When tetragonal Co4Mn3Ge (105) (space group #139) is calculated with r²SCAN, the E_surf is 2.33 J/m2.

When tetragonal MoSc2O6 (space group #136) is calculated with strained cells' stresses (r2SCAN+U), the AMSET input longitudinal modulus is 317 GPa.

We ran r2SCAN+rVV10 on Mg3MoO6 (space group R-3) and found that its atomic volume is 10.7 Å³ per atom.

We ran r²SCAN on tetragonal SnGaNi14 (space group #123) and found that its ΔE_f is -0.06 eV atom⁻¹.

When hexagonal BeSc6Te2 (space group #189) is calculated with r2SCAN+rVV10, the atomic volume is 21.6 Å³ per atom.

When monoclinic Mn3Sr2O8 (space group #12) is calculated with HSE06, the frequency of the highest optical mode at Γ calculated with the HSE06 hybrid functional, neglecting LO–TO splitting is 687 cm-1, the HSE06 integrated intensity of the strongest infrared band is 1601 km/mol per formula unit, the HSE06 total integrated infrared absorption intensity per unit volume is 75.74 km/mol per Å³ and the HSE06-calculated ratio of the strongest infrared line's strength to the summed strength of all lines is 13 %.

We ran strained cells' stresses (r2SCAN+rVV10) on orthorhombic LaTlF4 (space group #62) (temperature: 900, bands: hse06, carriers: electrons, doping: 19) and found that its AMSET input longitudinal modulus is 95 GPa.

When hexagonal SnRh3 (space group #194) is calculated with r²SCAN, the ΔE_f is -0.26 eV atom⁻¹.

We ran HSE06+D3 on cinnabar (mercury(II) sulfide) and found that its calculated E_gap is 2.14 eV. In experiments on it, the band gap is 2.0 eV (α (cinnabar, hexagonal)).

When triclinic Cr2Ca5N7 (space group #2) is calculated with r²SCAN, the high-frequency relative permittivity is 5.90, the min ω_opt(Γ) is 108 cm-1, the highest optical phonon frequency for q → 0 including the nonanalytic term is 917 cm-1, the lowest polar phonon frequency is 108 cm-1 and the static birefringence is 0.829.

We ran strained cells' stresses (r2SCAN+rVV10) on CdGaSbS (space group Pmn21) (temperature: 300, bands: hse06, carriers: holes, doping: 19) and found that its AMSET input longitudinal modulus is 90 GPa.

We ran Boltzmann equation in r2SCAN on hexagonal K3Ta3O12B2 (space group #189) and found that its proportion of κ_L due to wave-like phonon tunnelling at 300 K (Boltzmann equation, r2SCAN) is 28.00 %, its κ_ph anisotropy ratio (max/min, 300 K, r2SCAN-BTE) is 3.18, its minimum over directions of the lattice thermal conductivity κ_l at 300 K from r2SCAN Boltzmann transport is 1.32 W m⁻¹ K⁻¹, its r2SCAN BTE mode-averaged phonon linewidth normalized by frequency at 300 K is 5.60 % and its average lattice thermal conductivity at 300 K (r2SCAN) is 2.28 W m⁻¹ K⁻¹.